Within ωB97X-D3(BJ), gaseous SiFClBr2⁺ (doublet, cation of: dibromochlorofluorosilane) is found to have a Cl–Si–F interatomic angle of 115 °.

Within ωB97M-V//ωB97X-D3(BJ), the gas-phase dissociative electron attachment e⁻ + V(CF3)Cl3 → V(CF3)Cl2⁻ + Cl (remark: not checked against measurements; far from the other functionals) is found to have a minimum energy thermochemically required for the reaction at 0 K of -0.11 eV.

Within LAK on r²SCAN geometries, an O atom (bonded to 1 In and 3 Zn; 3.06 Å from the defect) at interstitial H (charge -1; as a hydroxyl; nearest metals Zn at 2.3 Å, Zn at 2.4 Å, Zn at 2.5 Å, In at 2.5 Å and Zn at 2.7 Å) in a-In–Ga–Zn–O with cation ratio In:Ga:Zn = 2:1:3 (remark: such values missed their lab check; a learned potential made the glass; it may ionize in a larger cell; metals trap two of the electrons, and in HSE06 such forms are almost never as stable as charge +1; includes a lasting rearrangement of the glass; the sign means little, as η is near 1) is found to have an oxygen-17 quadrupolar coupling C_Q of 1.59 MHz.

Within transition-state theory on HSE06-D3(BJ)//r²SCAN+rVV10, the reaction Mo(NMe2)3* + H2 → MoH(NMe2)2* + HNMe2 on amorphous Si3N4 with 4.3 NH2 and 4.3 NH per nm², carrying the product of N-H* + Mo(NMe2)4 → N-Mo(NMe2)3* + HNMe2 (1.16 nm² cell, gas at 10 Pa) (remark: not checked against measurements; a structure isn't fully relaxed; its edge-sharing tetrahedra may be unusually reactive; one patch of a glass that a learned potential made; the reference surface relaxed to a lower form; the slab has a lower form) is found to have a base-10 logarithm of the reverse rate coefficient in s⁻¹ at 250 °C of 8.1.

Within r²SCAN+rVV10, the reaction BuSH → SBu* + H* (by S-H scission; BuSH = butanethiol) on clean (111) facet of Cu (0.88 nm² cell) (remark: this method missed its lab check on barriers) is found to have an activation energy from the adsorbed state of 0.41 eV and a saddle-point energy relative to the isolated reactants of -0.73 eV.

Within r²SCAN on r²SCAN+rVV10 geometries, nitrogen substituted on the oxygen site at the 180° domain wall on (010) in ferroelectric Pca2_1 HfO2 (with the tetragonal pattern reversed and the polar layers in register, which is locally Pbca, charge -1, defect at (0.25, 0.75, 0.25) of the non-polar parent's cell, 3-fold O site, one defect per 53 Å² of wall) (remark: not checked against measurements; uncorrected for its images' field, which can attract the wall) is found to have a defect–wall interaction energy, with attraction counted as positive of 0.056 eV and a defect energy offset between the two domains, magnitude of 0.000 eV.

Within r2SCAN, a substitutional carbon impurity at the phosphorus site (C_P) in zinc-blende InP (charge -1, atom: P with 4 In at 2.55 to 2.61 Å, 4.1 Å from the defect) is found to have a ground-state partial charge on phosphorus from Bader analysis of -0.84 e and a change in P Bader charge relative to the perfect crystal of -0.02 e.

Within ωB97M-V/C-PCM//B3LYP-D4, the aqueous cleavage of the Ge-S bond of Ge(OH)3-SGeH3 (a cluster model of sulfur-passivated germanium) by water (3 further explicit waters, in pure water, an alternative to the lowest path found, associative path) (remark: this method missed its lab check) is found to have a ΔG‡(25 °C, largest rise from reactants or any earlier minimum) of 89.6 kJ mol⁻¹.

Within RPBE//rev-vdW-DF2, CCHCHCCHC(a) → CCHCHC(a) + CHC(a) on the ruthenium (0001) surface (remark: not checked against measurements) is found to have a reaction energy with each species adsorbed separately of -0.05 eV.

Within r²SCAN on r²SCAN+rVV10 geometries, the reaction Si-H + H2O → Si-OH + H2 of one molecule with one Si-H bond in Si52N56H16 supercell representing Si-rich amorphous SiN:H with 13 at% H (lowest found in a search over such bonds) (remark: the same calculation in r2SCAN+rVV10 missed its lab check on reaction energies; the glass is a bond-switching model) is found to have a net reaction energy (zero at infinitely separated molecule and glass, byproduct evolved as free gas, exothermic negative) of -1.26 eV.

Within r2SCAN, P42/nmc tetragonal HfO2, Ca on 3.12% of cation sites, compensating O vacancies on 1.56% of O sites (clamped to the polar phase's (111) plane at +3% biaxial strain, in its own lowest orientation, one quasi-random Hf31CaO63 cell) (remark: not checked against measurements; the tetragonal cell is distorted, and is tetragonal only on average) is found to have a mean optical dielectric constant of 4.64.

Within HSE06 on r²SCAN geometries, an O atom (bonded to 2 Ga and 1 Zn; 3.49 Å from the defect) at an O vacancy (charge +2; the missing O was bonded to 2 In and 2 Ga; nearest metals In at 2.2 Å, In at 2.5 Å, Ga at 2.5 Å, Ga at 2.6 Å and In at 3.0 Å) in a-In–Ga–Zn–O with cation ratio In:Ga:Zn = 2:1:1 (remark: such values missed their lab check; a learned potential made the glass; includes a lasting rearrangement of the glass) is found to have an oxygen-17 quadrupolar coupling C_Q of 4.09 MHz.